Calculated properties

DFT-PBEsol gives PtGa (space group Pm-3m) a density of states within about 0.2 eV of the Fermi level of 0.408 states/eV per atom and a mean Fermi velocity of 7.830 10⁵ m/s. DFT-PBEsol predicts that intermetallic HfAu5Zn4 (space group P4/mmm) has a density of states within about 0.2 eV of the Fermi level of 0.377 states/eV per atom. MS-B86bl gives Co2Cu3In5 (space group P3m1) (at 16 GPa) a density of states within about 0.2 eV of the Fermi level of 0.473 states/eV per atom, a spin polarisation near the Fermi level of -20.04 % and a largest spin moment on one atom of 1.233 μB. DFT-r2SCAN predicts that the barium lanthanum oxide BaLa2O2 (space group I4/mmm) (remark: doubtful: the average over energy may be far from the value at the Fermi level itself, and can even change the other way) has a density of states within about 0.2 eV of the Fermi level of 0.873 states/eV per atom. rMS-RPBEl gives intermetallic Rh4Pd5 (space group I4/mmm) a density of states within about 0.2 eV of the Fermi level of 1.872 states/eV per atom. DFT-r2SCAN predicts that intermetallic Zr2IrAu (space group Pmc2_1) has a density of states within about 0.2 eV of the Fermi level of 0.572 states/eV per atom. DFT-r2SCAN gives Hg2SSe (space group Pmmn) (remark: doubtful) a density of states within about 0.2 eV of the Fermi level of 0.417 states/eV per atom. DFT-HSE06 predicts that the tungsten arsenide WAs2 (space group C2/m) ((001)-plane biaxial strain: +2.4%) has a density of states within about 0.2 eV of the Fermi level of 0.347 states/eV per atom.